Simulation summary

At the DFT-HSE06 level, triclinic CsHg2PuCl8 (space group No. 2) shows a theoretical lowest direct bandgap of 2.84 eV.

According to DFT-r2SCAN, monoclinic K3OsBr2F6 (space group No. 12) has a theoretical lowest direct bandgap of 1.27 eV and a theoretical band gap with SOC of 0.99 eV.

According to DFT-HSE06, triclinic C13H14ClN5 (space group No. 2) has a theoretical lowest direct bandgap of 3.27 eV and a theoretical band gap with SOC of 3.27 eV.

At the DFT-r2SCAN level, triclinic K2EuSi4O10 (space group No. 2) shows a theoretical lowest direct bandgap of 0.19 eV.

At the DFT-HSE06 level, monoclinic LaY2In3Te6 (space group No. 12) shows a theoretical lowest direct bandgap of 1.16 eV, a theoretical band gap with SOC of 0.29 eV and a theoretical Eg^dir (with SOC) of 1.08 eV.

At the DFT-HSE06 level, rhombohedral Rb2U3NpO12 (space group No. 166) shows a theoretical lowest direct bandgap of 1.94 eV.

At the DFT-HSE06 level, triclinic SrVF6 (space group No. 2) shows a theoretical lowest direct bandgap of 3.37 eV.

At the DFT-HSE06 level, MnScInS4 (space group Imma) shows a theoretical lowest direct bandgap of 0.87 eV.

According to DFT-HSE06, rhombohedral MgCoF6 (space group No. 148) has a theoretical lowest direct bandgap of 3.71 eV.

At the DFT-r2SCAN level, Pa2PoO7 (space group R-3m) shows a theoretical lowest direct bandgap of 3.43 eV and a theoretical band gap with SOC of 2.30 eV.

At the DFT-HSE06 level, Ba2MnPtO6 (space group P-3m1) shows a theoretical lowest direct bandgap of 3.57 eV and a theoretical band gap with SOC of 3.46 eV.

According to DFT-HSE06, tetragonal RbPu2Cl5 (space group No. 140) has a theoretical lowest direct bandgap of 1.05 eV.

At the DFT-HSE06 level, Ag2ZnAuCl6 (space group P1) shows a theoretical lowest direct bandgap of 1.74 eV and a theoretical band gap with SOC of 1.67 eV.

According to DFT-HSE06, rhombohedral Cs2NaAu3F12 (space group No. 148) has a theoretical lowest direct bandgap of 4.78 eV, a theoretical band gap with SOC of 4.63 eV and a theoretical Eg^dir (with SOC) of 4.67 eV.

According to DFT-HSE06, Rb3LuCl6 (space group R-3) has a theoretical lowest direct bandgap of 6.52 eV and a theoretical band gap with SOC of 6.48 eV.

According to DFT-HSE06, monoclinic C18H8F6N2 (space group No. 14) has a theoretical lowest direct bandgap of 3.06 eV and a theoretical band gap with SOC of 3.06 eV.